Simulation summary

Task: estimate the the RPA on the spins' coupling (on r2SCAN+U's orbitals) result for monoclinic Sr2VO9P2 (Cc, No. 9) (remark: too small to rank the orders).
Answer: RPA energy difference ΔE = E(AFM) − E(FM) 0.0 meV per magnetic atom

Q: What does the RPA on the spins' coupling (on r2SCAN+U's orbitals) give for tetragonal MnKCs2F6 (I4/mmm, No. 139)?
A: The RPA energy difference ΔE = E(AFM) − E(FM) is 0.0 meV per magnetic atom.

Q: What does the RPA on the spins' coupling (on r2SCAN+U's orbitals) give for FeOCl (Pmmn)?
A: The RPA energy difference ΔE = E(AFM) − E(FM) is -108 meV per magnetic atom.

Task: estimate the the RPA on the spins' coupling (on r2SCAN+U's orbitals) result for tetragonal V5Cs2O13 (I4mm, No. 107) (remark: too small to rank the orders).
Answer: RPA energy difference ΔE = E(AFM) − E(FM) -4 meV per magnetic atom

Q: What does the RPA on the spins' coupling (on r2SCAN+U's orbitals) give for monoclinic Na2ReBr6 (sodium hexabromorhenate) (P2_1/c, No. 14)?
A: The RPA energy difference ΔE = E(AFM) − E(FM) is -7 meV per magnetic atom.